Simulation summary

According to r2SCAN+D4, a neutral missing N atom (site 3 of 3) in In6N5As (space group No. 8) (36-atom cell, from the pure elements) has a defect formation energy of 1.1 eV.